First-principles data

DFT-r2SCAN gives La4RuCu (C2/c, monoclinic) an atomic volume of 28 Å³/atom.